Computed values

crystal	symmetry	case	method	remark	result
Si₂N₂O	Cmc2₁, orthorhombic	Si-site Ti, in its lowest form at each charge	r²SCAN	not checked against measurements	minimum principal component of the elastic dipole tensor for q = 0 (positive = expansive) 4.2 eV; middle principal value of the elastic dipole tensor P_ij at q = 0 (positive = expands the crystal) 8.7 eV; maximum eigenvalue of the elastic dipole tensor P_ij for q = 0 (positive = expansive) 9.8 eV
isolated neutral Nb–Tc diatomic system	-	lowest electronic state found, head-on collision, by centre-of-mass energy	scalar-relativistic MP2	not checked against measurements; less sure, as one determinant describes the pair poorly	r_min at 30 eV 1.297 Å; r_min at 100 eV 1.102 Å
extra Cu atom in borosilicate glass with four B to 15 Si	-	charge +1, mean over cells	r²SCAN	the glass is a bond-switching model	Q_Bader(Cu) at the saddle point of the migration path 0.75 e; M_tot at the migration TS 0 μ_B; Cu nearest-neighbor distance at the top of the migration barrier 2.05 Å; glass strain energy at the top of the migration barrier 0.55 eV
amorphous oxide with a metal composition of In:Ga:Zn = 5:1:3	-	Ga atom (bonded to 5 O at 1.87 to 2.07 Å), defect-free, quenched sample 3	LAK on r2SCAN geometries	such values missed their lab check; a learned potential made the glass	⁷¹Ga C_Q -11.3 MHz
a-HfO₂ (6.7 OH/nm²)	-	reaction O-[C4H12NSi]* + Hf(NEtMe)4 → O-Hf(NEtMe)3* + [C4H12NSi]NEtMe (Hf(NEtMe)4 = tetrakis(ethylmethylamido)hafnium) at a full inhibitor layer of bis(dimethylamino)dimethylsilane (bound by SiMe2(NMe2)2 + H* → SiC4H12N* + C2H7N; 1.7 per nm²), less one molecule per cell,, 1.19 nm² cell	ωB97M-V//r2SCAN+rVV10	not checked against measurements; from a constrained structure, not a true saddle; one patch of a glass that a learned potential made	transition-state energy relative to the separated reactants -0.36 eV
F interstitial at the (101) twin boundary in MnP-type NiSi	-	one solute atom per 1.01 nm²	GGA-PBEsol	not checked against measurements	most negative segregation energy from an interstitial site in bulk NiSi (negative if segregation is favoured) -1.98 eV
Si(001) surface with a 2×1 surface unit cell and H termination	-	reaction PH3(g) + H* → PH2* + H2(g) (exchange with a surface group; the two bonds swap partners) at a surface Si atom, 2.36 nm² cell	ωB97M-V//r2SCAN+rVV10 with a CCSD(T) cluster correction	not checked against measurements	pre-reaction adsorption energy, negative when bound -0.28 eV; energy of the separated products relative to the separated reactants -0.24 eV; energy change from separated reactants to products still adsorbed on the surface -0.28 eV; desorption energy of the gaseous product 0.04 eV
aqueous [Cu(C3H4N2)2]⁺	-	linear, singlet, ligand bound by 2 ring N, protonated at ring N ×2; ligand, in any protonation state: pyrazole	ωB97M-V/SMD//B3LYP-D4 with no outer waters	-	ε_HOMO -9.464 eV; LUMO energy (may be a diffuse state) 0.803 eV; implicit-solvent free energy of solvation -211.4 kJ mol⁻¹; dipole moment μ about the centre of mass 3.97 D
InGaZnO₄ in a low-density amorphous state at 4.75 g/cm³	-	In atom (bonded to 6 O; 3.96 Å from the defect) at interstitial H (charge -1; as a hydroxyl; nearest metals Zn at 2.4 Å, In at 2.5 Å, Zn at 2.5 Å, Zn at 2.9 Å and Ga at 3.1 Å)	r²SCAN	such values missed their lab check, which had only other elements; a learned potential made the glass; metals trap two of the electrons, and in HSE06 such forms are almost never as stable as charge +1; the sign means little, as η is near 1	¹¹⁵In NMR quadrupolar coupling parameter C_Q -198 MHz; EFG tensor asymmetry 0.95
a-SiO₂ (4.1 OH/nm²)	-	reaction O-[C3H9Si]* + RuCpEt(CO)2 → O-Ru(C5H5)(CO)2* + [C3H9Si]Et (RuCpEt(CO)2 = dicarbonyl(cyclopentadienyl)(ethyl)ruthenium) at a full inhibitor layer of (dimethylamino)trimethylsilane (bound by SiMe3(NMe2) + H* → SiC3H9* + C2H7N; 2.8 per nm²), 1.45 nm² cell	rev-vdW-DF2//r2SCAN+rVV10	not checked against measurements; from a constrained structure, not a true saddle; one patch of a glass that a learned potential made; the slab has a lower form	transition-state energy relative to the separated reactants 3.52 eV; surface reaction barrier starting from the adsorbed state 4.01 eV
substitutional nitrogen impurity (N_O) in amorphous In-Ga-Zn-O of composition In:Ga:Zn = 2:3:1	-	at an O site originally bonded to Ga at 1.86 Å, In at 2.05 Å, Ga at 2.23 Å	r²SCAN	a learned potential made the glass; not checked against measurements, and a related check on crystals missed; a single hole may be bound too weakly; one site in one model; may include the glass's own relaxation	(+1/0) donor level below the conduction band 0.59 eV; (0/−1) acceptor level below the conduction band 0.82 eV; (+1/0) donor level above the valence band 1.03 eV; (0/−1) acceptor level above the valence band 0.80 eV
gaseous SF2⁻	-	doublet, anion of: sulfur difluoride	ωB97X-D3(BJ)	-	harmonic normal-mode frequency no. 1 of 4 counted from the lowest 57 cm^-1; harmonic normal-mode frequency no. 2 of 4 counted from the lowest 61 cm^-1; harmonic normal-mode frequency no. 3 of 4 counted from the lowest 443 cm^-1; harmonic normal-mode frequency no. 4 of 4 counted from the lowest 455 cm^-1
amorphous oxide with a metal composition of In:Ga:Zn = 4:2:3	-	In atom (bonded to 5 O; 2.85 Å from the defect) at interstitial H (charge +1; as a hydroxyl; nearest metals Zn at 2.5 Å, In at 2.6 Å, In at 2.9 Å, In at 3.1 Å and Ga at 3.2 Å)	r²SCAN	not checked against measurements; a learned potential made the glass; without the cell's charged background, about 0.2 eV higher per unit of positive charge; with the core hole its sign may differ	initial-state In 1s binding energy relative to the average for indium in the defect-free film 0.35 eV; initial-state ΔBE(In 1s) vs. the same atom without the defect 0.10 eV
F atom transfer from adsorbed Al(C₂H₅)F to the Al-terminated Al₃Ti(110) surface, leaving Al(C₂H₅)*	-	-	r2SCAN+rVV10//rev-vdW-DF2	the same calculation in rev-vdW-DF2 missed its lab check	activation barrier relative to the adsorbed reactant 0.60 eV
lanthanum platinum germanide LaPtGe	I4₁md, tetragonal	r2SCAN structure	LAK	-	areal ballistic conductance for transport normal to the (001) plane 0.255 ×10¹⁵ S/m²; areal ballistic conductance for transport normal to the (100) plane 0.328 ×10¹⁵ S/m²; areal ballistic conductance for transport normal to the (110) plane 0.375 ×10¹⁵ S/m²; areal ballistic conductance for transport normal to the (101) plane 0.330 ×10¹⁵ S/m²; areal ballistic conductance for transport normal to the (111) plane 0.373 ×10¹⁵ S/m²
amorphous Si₄₀C₄₄H₆₀ (SiC:H, [H] = 42 at.%)	-	reaction Si-Si + HCl → Si-Cl + H-Si of one molecule with one Si-Si bond, at one 2.49 Å bond picked for a low product, with the attacked Si bonded to 1 H, 2 C and 1 Si, and the leaving Si to 3 C and 1 Si at angles of 98°, 107° and 135° to the bond	r2SCAN+rVV10	the glass is a bond-switching model	zero-point vibrational energy correction for the pre-reactive complex with respect to the separated molecule and glass 0.06 eV; zero-point contribution to the energy of reaction (referenced to the isolated molecule and pristine glass) 0.12 eV